a-GaZnO (Ga:Zn = 1:5), O atom (bonded to 4 Zn; 3.50 Å from the defect) at interstitial H (charge -1; as H on metal; nearest metals Zn at 1.7 Å, Zn at 1.7 Å, Zn at 2.2 Å, Zn at 2.8 Å and Zn at 3.4 Å) | DFT-r2SCAN (remark: such values missed their lab check; a learned potential made the glass; usually not the lowest form at this charge) | quadrupole coupling C_Q of ¹⁷O: -1.51 MHz | field-gradient asymmetry η: 0.76
amorphous Ga-Zn oxide (Ga:Zn = 2:1), O atom (bonded to 1 Ga and 3 Zn at 1.89 to 2.12 Å), defect-free, quenched sample 3 | LAK on r2SCAN geometries (remark: such values missed their lab check; a learned potential made the glass) | quadrupole coupling C_Q of ¹⁷O: -1.47 MHz